Computed values

Sr$_{2}$SeBr$_{2}$, Te substituting for Br (TeBr) in a sheet, 1 in 14
functional: DFT (PBEsol)
electron affinity: 5.89 eV

RbK₂H₂F (space group I4/mmm, No. 139), (110) slab, 11.2 Å thick layer
functional: DFT (r2SCAN)
electron affinity: 0.35 eV

Ba$_{2}$Ca$_{2}$SbBiS (space group I4mm), (100) face, 5.2 Å film
functional: DFT (r2SCAN)
electron affinity: 1.63 eV

LiRhS2 (space group P-3m1), (10-10) surface, 6.2 Å film
functional: SCAN
electron affinity: 5.37 eV